{"compound": "AlHfInZr", "space_group": "#99", "method": "r2SCAN", "formation energy [eV per atom]": -0.41}
{"compound": "hexagonal CsF3Ni", "space_group": "#194", "system": "magnetic ordering: ferromagnetic", "method": "HSE06", "remark": "doubtful: it includes the strain energy of another functional's geometry", "formation energy [eV per atom]": -2.67}